We ran r2SCAN on an O atom (bonded to 2 In, 1 Ga and 1 Zn; to 1 In, 1 Ga and 1 Zn without the defect; 3.80 Å from the defect) at interstitial H (charge -1; as H on metal; nearest metals Zn at 1.6 Å, Zn at 1.8 Å, In at 2.7 Å, Zn at 3.2 Å and Zn at 3.6 Å) in amorphous InGaZnO4 (cooled at 270 K/ps) (remark: not checked against measurements; a learned potential made the glass; the structure isn't a minimum in HSE06; usually not the lowest form at this charge; without the cell's charged background, about 0.2 eV higher per unit of positive charge; with the core hole its sign may differ) and found that its O 1s binding energy shift in the initial-state approximation, relative to the O mean in the pristine film is 0.07 eV and its initial-state chemical shift of the O 1s XPS binding energy from the same atom's defect-free value is -0.04 eV.
We ran r2SCAN on an O atom (bonded to 3 In and 1 Zn; 4.00 Å from the defect) at interstitial H (charge -1; as a hydroxyl; nearest metals Zn at 2.5 Å, Zn at 2.5 Å, Zn at 2.6 Å, Zn at 2.6 Å and In at 2.7 Å) in amorphous indium zinc oxide with an atomic In:Zn ratio of 1:2 (remark: not checked against measurements; a learned potential made the glass; it may ionize in a larger cell; metals trap two of the electrons, and in HSE06 such forms are almost never as stable as charge +1; without the cell's charged background, about 0.2 eV higher per unit of positive charge; with the core hole its sign may differ) and found that its O 1s binding energy shift in the initial-state approximation, relative to the O mean in the pristine film is -0.07 eV and its initial-state chemical shift of the O 1s XPS binding energy from the same atom's defect-free value is -0.26 eV.
We ran r2SCAN on an O atom (bonded to 2 In and 2 Zn; 3.20 Å from the defect) at an O vacancy holding one H (charge +1; as H on metal; the missing O was bonded to 2 In and 2 Zn; nearest metals Zn at 2.0 Å, In at 2.2 Å, In at 2.2 Å, Zn at 2.5 Å and Zn at 3.5 Å) in amorphous In-Ga-Zn oxide (In:Ga:Zn = 2:1:1) (remark: not checked against measurements; a learned potential made the glass; without the cell's charged background, about 0.2 eV higher per unit of positive charge; with the core hole its sign may differ) and found that its O 1s binding energy shift in the initial-state approximation, relative to the O mean in the pristine film is 0.07 eV and its initial-state chemical shift of the O 1s XPS binding energy from the same atom's defect-free value is 0.18 eV.
We ran r2SCAN on an O atom (bonded to 1 In, 1 Ga and 1 Zn; 3.67 Å from the defect) at interstitial H (charge -1; as H on metal; nearest metals In at 1.8 Å, Zn at 1.8 Å, Ga at 2.8 Å, In at 2.9 Å and Zn at 3.0 Å) in amorphous indium gallium zinc oxide with an atomic ratio of In:Ga:Zn = 4:2:3 (remark: not checked against measurements; a learned potential made the glass; usually not the lowest form at this charge; without the cell's charged background, about 0.2 eV higher per unit of positive charge; with the core hole its sign may differ) and found that its O 1s binding energy shift in the initial-state approximation, relative to the O mean in the pristine film is -0.09 eV and its initial-state chemical shift of the O 1s XPS binding energy from the same atom's defect-free value is 0.00 eV.
When an O atom (bonded to 4 Zn; 3.02 Å from the defect) at an O vacancy holding one H (charge -1; as H on metal; the missing O was bonded to 1 In and 3 Zn; nearest metals In at 1.4 Å, Zn at 1.8 Å, Zn at 2.1 Å, Zn at 2.7 Å and Zn at 3.3 Å) in amorphous indium zinc oxide with an atomic In:Zn ratio of 1:3 is calculated with r2SCAN (remark: not checked against measurements; a learned potential made the glass; it may ionize in a larger cell; metals trap two of the electrons, and in HSE06 such forms are almost never as stable as charge +1; without the cell's charged background, about 0.2 eV higher per unit of positive charge; with the core hole its sign may differ), the O 1s binding energy shift in the initial-state approximation, relative to the O mean in the pristine film is -0.42 eV and the initial-state chemical shift of the O 1s XPS binding energy from the same atom's defect-free value is 0.12 eV.
We ran r2SCAN on an O atom (bonded to 4 In; 2.88 Å from the defect) at an O vacancy holding two H (charge +2; as one H on metal and a hydroxyl; the missing O was bonded to 1 In and 2 Ga; nearest metals In at 1.8 Å, Ga at 1.8 Å, Ga at 2.7 Å, Ga at 2.9 Å and Ga at 3.5 Å) in amorphous In-Ga oxide (In:Ga = 3:1) (remark: not checked against measurements; a learned potential made the glass; without the cell's charged background, about 0.2 eV higher per unit of positive charge; with the core hole its sign may differ) and found that its O 1s binding energy shift in the initial-state approximation, relative to the O mean in the pristine film is -0.07 eV and its initial-state chemical shift of the O 1s XPS binding energy from the same atom's defect-free value is 0.03 eV.
We ran r2SCAN on an O atom (bonded to 1 Ga and 3 Zn; 3.25 Å from the defect) at interstitial H (charge -1; as a hydroxyl; nearest metals Ga at 2.4 Å, Zn at 2.5 Å, Zn at 2.5 Å, Zn at 2.6 Å and Zn at 3.0 Å) in amorphous gallium zinc oxide with an atomic Ga:Zn ratio of 1:2 (remark: not checked against measurements; a learned potential made the glass; it may ionize in a larger cell; metals trap two of the electrons, and in HSE06 such forms are almost never as stable as charge +1; without the cell's charged background, about 0.2 eV higher per unit of positive charge; with the core hole its sign may differ) and found that its O 1s binding energy shift in the initial-state approximation, relative to the O mean in the pristine film is 0.27 eV and its initial-state chemical shift of the O 1s XPS binding energy from the same atom's defect-free value is -0.18 eV.
When an O atom (bonded to 3 In and 1 Zn; 3.13 Å from the defect) at an O vacancy holding one H (charge -1; as H on metal; the missing O was bonded to 1 Ga and 2 Zn; nearest metals Zn at 2.0 Å, Zn at 2.0 Å, Ga at 2.1 Å, In at 2.6 Å and Ga at 3.3 Å) in amorphous indium gallium zinc oxide with an atomic ratio of In:Ga:Zn = 5:1:3 is calculated with r2SCAN (remark: not checked against measurements; a learned potential made the glass; metals trap two of the electrons, and in HSE06 such forms are almost never as stable as charge +1; without the cell's charged background, about 0.2 eV higher per unit of positive charge; with the core hole its sign may differ), the O 1s binding energy shift in the initial-state approximation, relative to the O mean in the pristine film is -0.15 eV and the initial-state chemical shift of the O 1s XPS binding energy from the same atom's defect-free value is 0.06 eV.
We ran r2SCAN on an O atom (bonded to 2 In and 1 Ga; 3.64 Å from the defect) at an O vacancy holding one H (charge -1; as H on metal; the missing O was bonded to 3 In and 1 Ga; nearest metals Ga at 1.7 Å, In at 1.8 Å, In at 2.5 Å, Ga at 3.6 Å and Ga at 3.7 Å) in amorphous In-Ga oxide (In:Ga = 1:1) (remark: not checked against measurements; a learned potential made the glass; metals trap two of the electrons, and in HSE06 such forms are almost never as stable as charge +1; without the cell's charged background, about 0.2 eV higher per unit of positive charge; with the core hole its sign may differ) and found that its O 1s binding energy shift in the initial-state approximation, relative to the O mean in the pristine film is 0.04 eV and its initial-state chemical shift of the O 1s XPS binding energy from the same atom's defect-free value is 0.03 eV.
We ran r2SCAN on an O atom (bonded to 4 In; 2.74 Å from the defect) (the lower in shift of 2 such) at an O vacancy holding one H (charge +1; as H on metal; the missing O was bonded to 4 In; nearest metals In at 2.2 Å, In at 2.2 Å, In at 2.3 Å, In at 2.3 Å and In at 3.4 Å) in amorphous indium gallium zinc oxide with an atomic ratio of In:Ga:Zn = 10:1:1 (remark: not checked against measurements; a learned potential made the glass; without the cell's charged background, about 0.2 eV higher per unit of positive charge; with the core hole its sign may differ) and found that its O 1s binding energy shift in the initial-state approximation, relative to the O mean in the pristine film is 0.33 eV and its initial-state chemical shift of the O 1s XPS binding energy from the same atom's defect-free value is 0.34 eV.
When an O atom (bonded to 2 In and 1 Ga; 2.73 Å from the defect) at an O vacancy holding one H (charge -1; as H on metal; the missing O was bonded to 3 Ga; nearest metals Ga at 1.8 Å, Ga at 1.9 Å, Ga at 2.2 Å, Ga at 3.3 Å and Ga at 3.9 Å) in amorphous indium gallium oxide with an atomic In:Ga ratio of 1:5 is calculated with r2SCAN (remark: not checked against measurements; a learned potential made the glass; metals trap two of the electrons, and in HSE06 such forms are almost never as stable as charge +1; without the cell's charged background, about 0.2 eV higher per unit of positive charge; with the core hole its sign may differ), the O 1s binding energy shift in the initial-state approximation, relative to the O mean in the pristine film is 0.14 eV and the initial-state chemical shift of the O 1s XPS binding energy from the same atom's defect-free value is 0.27 eV.
When an O atom (bonded to 2 In and 2 Zn; 3.33 Å from the defect) at interstitial H (charge -1; as a hydroxyl; nearest metals Zn at 2.0 Å, In at 2.4 Å, In at 2.7 Å, In at 2.7 Å and In at 3.0 Å) in amorphous In-Zn oxide (In:Zn = 1:1) is calculated with r2SCAN (remark: not checked against measurements; a learned potential made the glass; metals trap two of the electrons, and in HSE06 such forms are almost never as stable as charge +1; without the cell's charged background, about 0.2 eV higher per unit of positive charge; with the core hole its sign may differ), the O 1s binding energy shift in the initial-state approximation, relative to the O mean in the pristine film is -0.02 eV and the initial-state chemical shift of the O 1s XPS binding energy from the same atom's defect-free value is -0.26 eV.
When an O atom (bonded to 1 In and 2 Zn; 3.94 Å from the defect) at interstitial H (charge +1; as a hydroxyl; nearest metals Ga at 2.4 Å, Ga at 2.6 Å, In at 2.8 Å, Zn at 3.1 Å and In at 3.3 Å) in amorphous indium gallium zinc oxide with an atomic ratio of In:Ga:Zn = 1:1:2 is calculated with r2SCAN (remark: not checked against measurements; a learned potential made the glass; without the cell's charged background, about 0.2 eV higher per unit of positive charge; with the core hole its sign may differ), the O 1s binding energy shift in the initial-state approximation, relative to the O mean in the pristine film is -0.73 eV and the initial-state chemical shift of the O 1s XPS binding energy from the same atom's defect-free value is 0.03 eV.
When an O atom (bonded to 4 In; to 3 In without the defect; 2.61 Å from the defect) at interstitial H (charge -1; as H on metal; nearest metals In at 1.8 Å, Ga at 1.9 Å, In at 2.8 Å, In at 3.0 Å and In at 3.2 Å) in amorphous indium gallium zinc oxide with an atomic ratio of In:Ga:Zn = 3:1:1 is calculated with r2SCAN (remark: not checked against measurements; a learned potential made the glass; usually not the lowest form at this charge; without the cell's charged background, about 0.2 eV higher per unit of positive charge; with the core hole its sign may differ), the O 1s binding energy shift in the initial-state approximation, relative to the O mean in the pristine film is -0.13 eV and the initial-state chemical shift of the O 1s XPS binding energy from the same atom's defect-free value is -0.06 eV.
We ran r2SCAN on an O atom (bonded to 1 In and 2 Ga; 3.38 Å from the defect) at interstitial H (charge -1; as H on metal; nearest metals In at 1.8 Å, Ga at 2.7 Å, In at 2.9 Å, Ga at 3.3 Å and Ga at 3.7 Å) in amorphous indium gallium zinc oxide with an atomic ratio of In:Ga:Zn = 2:2:1 (remark: not checked against measurements; a learned potential made the glass; usually not the lowest form at this charge; includes a lasting rearrangement of the glass; without the cell's charged background, about 0.2 eV higher per unit of positive charge; with the core hole its sign may differ) and found that its O 1s binding energy shift in the initial-state approximation, relative to the O mean in the pristine film is -0.21 eV and its initial-state chemical shift of the O 1s XPS binding energy from the same atom's defect-free value is -0.03 eV.
When an O atom (bonded to 1 In, 1 Ga and 2 Zn; 3.03 Å from the defect) at an O vacancy holding one H (charge -1; as H on metal; the missing O was bonded to 2 In and 1 Ga; nearest metals In at 1.4 Å, In at 1.8 Å, Ga at 2.3 Å, Zn at 3.4 Å and Zn at 3.4 Å) in amorphous indium gallium zinc oxide with an atomic ratio of In:Ga:Zn = 1:3:2 is calculated with r2SCAN (remark: not checked against measurements; a learned potential made the glass; metals trap two of the electrons, and in HSE06 such forms are almost never as stable as charge +1; without the cell's charged background, about 0.2 eV higher per unit of positive charge; with the core hole its sign may differ), the O 1s binding energy shift in the initial-state approximation, relative to the O mean in the pristine film is 0.18 eV and the initial-state chemical shift of the O 1s XPS binding energy from the same atom's defect-free value is -0.07 eV.
When an O atom (bonded to 2 In and 1 Ga; to 2 In and 2 Ga without the defect; 3.24 Å from the defect) at an O vacancy (charge 0; the missing O was bonded to 2 In and 1 Ga; nearest metals In at 1.6 Å, In at 1.8 Å, Ga at 2.8 Å, In at 3.2 Å and In at 3.9 Å) in amorphous indium gallium zinc oxide with an atomic ratio of In:Ga:Zn = 4:1:1 is calculated with r2SCAN (remark: not checked against measurements; a learned potential made the glass; includes a lasting rearrangement of the glass; with the core hole its sign may differ), the O 1s binding energy shift in the initial-state approximation, relative to the O mean in the pristine film is -0.58 eV and the initial-state chemical shift of the O 1s XPS binding energy from the same atom's defect-free value is -0.51 eV.
We ran r2SCAN on an O atom (bonded to 1 In, 1 Ga and 1 Zn; 2.48 Å from the defect) at an O vacancy holding one H (charge -1; as H on metal; the missing O was bonded to 3 Ga; nearest metals Ga at 1.5 Å, Ga at 1.6 Å, Ga at 2.1 Å, Ga at 2.7 Å and Ga at 3.4 Å) in amorphous indium gallium zinc oxide with an atomic ratio of In:Ga:Zn = 1:4:1 (remark: not checked against measurements; a learned potential made the glass; metals trap two of the electrons, and in HSE06 such forms are almost never as stable as charge +1; without the cell's charged background, about 0.2 eV higher per unit of positive charge; with the core hole its sign may differ) and found that its O 1s binding energy shift in the initial-state approximation, relative to the O mean in the pristine film is -0.25 eV and its initial-state chemical shift of the O 1s XPS binding energy from the same atom's defect-free value is -0.04 eV.
When an O atom (bonded to 3 Ga and 1 Zn; to 2 Ga and 1 Zn without the defect; 3.55 Å from the defect) at interstitial H (charge -1; as a hydroxyl; nearest metals Ga at 2.3 Å, Ga at 2.4 Å, Ga at 2.4 Å, Ga at 2.9 Å and Ga at 3.0 Å) in amorphous gallium zinc oxide with an atomic Ga:Zn ratio of 5:1 is calculated with r2SCAN (remark: not checked against measurements; a learned potential made the glass; metals trap two of the electrons, and in HSE06 such forms are almost never as stable as charge +1; without the cell's charged background, about 0.2 eV higher per unit of positive charge; with the core hole its sign may differ), the O 1s binding energy shift in the initial-state approximation, relative to the O mean in the pristine film is 0.29 eV and the initial-state chemical shift of the O 1s XPS binding energy from the same atom's defect-free value is 0.48 eV.
When an O atom (bonded to 3 Ga; 3.75 Å from the defect) at interstitial H (charge +1; as a hydroxyl; nearest metals Zn at 2.2 Å, Zn at 2.4 Å, Zn at 2.5 Å, Ga at 2.7 Å and Zn at 2.9 Å) in amorphous gallium zinc oxide with an atomic Ga:Zn ratio of 2:1 is calculated with r2SCAN (remark: not checked against measurements; a learned potential made the glass; without the cell's charged background, about 0.2 eV higher per unit of positive charge; with the core hole its sign may differ), the O 1s binding energy shift in the initial-state approximation, relative to the O mean in the pristine film is 0.39 eV and the initial-state chemical shift of the O 1s XPS binding energy from the same atom's defect-free value is -0.03 eV.
When an O atom (bonded to 4 Zn; 3.08 Å from the defect) at interstitial H (charge +1; as a hydroxyl; nearest metals Zn at 2.3 Å, Ga at 2.4 Å, Ga at 2.7 Å, Zn at 2.8 Å and Zn at 3.2 Å) in amorphous indium gallium zinc oxide with an atomic ratio of In:Ga:Zn = 1:1:4 is calculated with r2SCAN (remark: not checked against measurements; a learned potential made the glass; includes a lasting rearrangement of the glass; without the cell's charged background, about 0.2 eV higher per unit of positive charge; with the core hole its sign may differ), the O 1s binding energy shift in the initial-state approximation, relative to the O mean in the pristine film is -0.20 eV and the initial-state chemical shift of the O 1s XPS binding energy from the same atom's defect-free value is -0.27 eV.
We ran r2SCAN on an O atom (bonded to 2 Ga and 1 Zn; 2.80 Å from the defect) at an O vacancy holding one H (charge +1; as H on metal; the missing O was bonded to 1 In, 1 Ga and 2 Zn; nearest metals Ga at 1.7 Å, In at 2.2 Å, Zn at 2.9 Å, Zn at 3.0 Å and Zn at 3.0 Å) in amorphous indium gallium zinc oxide with an atomic ratio of In:Ga:Zn = 3:1:2 (remark: not checked against measurements; a learned potential made the glass; includes a lasting rearrangement of the glass; without the cell's charged background, about 0.2 eV higher per unit of positive charge; with the core hole its sign may differ) and found that its O 1s binding energy shift in the initial-state approximation, relative to the O mean in the pristine film is 0.07 eV and its initial-state chemical shift of the O 1s XPS binding energy from the same atom's defect-free value is 0.15 eV.
When an O atom (bonded to 2 Ga and 1 Zn; 2.93 Å from the defect) at interstitial H (charge -1; as H on metal; nearest metals Ga at 1.5 Å, Ga at 2.7 Å, In at 2.8 Å, Ga at 3.0 Å and Ga at 3.0 Å) in amorphous indium gallium zinc oxide with an atomic ratio of In:Ga:Zn = 1:2:1 is calculated with r2SCAN (remark: not checked against measurements; a learned potential made the glass; usually not the lowest form at this charge; includes a lasting rearrangement of the glass; without the cell's charged background, about 0.2 eV higher per unit of positive charge; with the core hole its sign may differ), the O 1s binding energy shift in the initial-state approximation, relative to the O mean in the pristine film is -0.09 eV and the initial-state chemical shift of the O 1s XPS binding energy from the same atom's defect-free value is 0.05 eV.